First-principles data

Crystal, Case, Functional, Remark, Result
interfacial W in the Ru(0001)/N-TiN(111) coincidence interface (N-terminated TiN), "substitution at the most compressed Ru site, coverage one solute per 1.01 nm², 16 and 13 surface cells matched, relative rotation 13.9°, TiN strained 0.3% and 0.3%", r2SCAN, "not checked against measurements; an idealized interface, with no sites tried inside the TiN", segregation energy from a substitutional site in bulk Ru (negative if bound) -0.87 eV
(213̄1) twin in hcp Ru doped with Co at the boundary, "most compressed Ru substitutional site, solute coverage 1/0.93 nm⁻²", r2SCAN, this method missed its lab check, segregation energy from a substitutional site in bulk Ru (negative if bound) -0.29 eV
tungsten at the coincidence-lattice interface between Ru(0001) and the Si-terminated (111) face of cubic 3C-SiC, "1 solute per 0.76 nm², 4:3 surface unit cell match, twist angle 30°, SiC strain 1.4% and 1.4%", r2SCAN, "not checked against measurements; an idealized interface, with no sites tried inside the SiC", segregation energy from a substitutional site in bulk Ru (negative if bound) (most stable site) -0.32 eV
Si at the coincidence interface of Ru(0001) with N-terminated wurtzite AlN(000-1), "substituting on the most compressed Ru site, one solute atom per 0.76 nm², matched at 4:3 surface cells, rotated by 30°, AlN strained by 0.5% and 0.5%", r2SCAN, "not checked against measurements; an idealized interface, with no sites tried inside the AlN", segregation energy from a substitutional site in bulk Ru (negative if bound) 0.15 eV
cobalt at the coincidence interface joining Ru(0001) to β-Si₃N₄(0001), "substituting on the most open Ru site, one solute atom per 1.58 nm², matched at 25:3 surface cells, rotated by 30°, Si₃N₄ strained by 2.6% and 2.6%", r2SCAN, "not checked against measurements; an idealized interface, with no sites tried inside the Si3N4", segregation energy from a substitutional site in bulk Ru (negative if bound) -0.52 eV
molybdenum at the coincidence-lattice interface between Ru(0001) and the Ta-terminated (0001) face of WC-type TaN, "1 solute per 1.01 nm², 16:13 surface unit cell match, twist angle 13.9°, TaN strain 2.2% and 2.2%", PBEsol, "not checked against measurements; an idealized interface, with no sites tried inside the TaN", segregation energy from a substitutional site in bulk Ru (negative if bound) (most stable site) -0.12 eV